First-principles data

YMo2Fe2 (No. 139)
functional: r2SCAN
unscreened plasma frequency: 3.67 eV
√⟨v_F²⟩: 3.32 ×10⁵ m/s
bulk resistivity × electron mean free path: 12.9 ×10⁻¹⁶ Ω m²
smallest principal plasma frequency: 3.22 eV
maximum plasma frequency: 3.88 eV
best-axis ρλ: 11.8 ×10⁻¹⁶ Ω m²